Calculated properties

crystal & symmetry & method & result \\
\hline
BaSrAuGe2Si & Fmmm & r2SCAN meta-GGA & interband ε$_{2}$ averaged over 800–2500 nm 19 \\
LaBaAs$_{2}$S$_{6}$ & P2$_{1}$/c, No. 14 & r2SCAN+rVV10 & V$_{zz}$ at the Ba nucleus 6.83 ×10²¹ V/m²; barium electric field gradient (EFG) asymmetry parameter 0.46; magnitude of e²qQ/h at the Ba site 39.0 MHz; frequency of the uppermost Ba NQR line 20.2 MHz; V$_{zz}$ at the La nucleus -8.85 ×10²¹ V/m²; lanthanum electric field gradient (EFG) asymmetry parameter 0.73 \\
VSe2 & C2/m & r2SCAN+rVV10 & plasma energy ħω_p 1.94 eV; RMS Fermi velocity 2.43 ×10⁵ m/s; figure of merit ρ$_{0λ}$ 44.0 ×10⁻¹⁶ Ω m²; lowest free-carrier plasma energy 0.40 eV; largest principal plasma frequency 2.43 eV; resistivity–mean free path product along the best axis 26.3 ×10⁻¹⁶ Ω m² \\
Ge2Ir2Pr & P4/nmm & r2SCAN meta-GGA & interband imaginary permittivity ε″ at 3 eV 11; interband imaginary permittivity ε″ at 5 eV 9.0 \\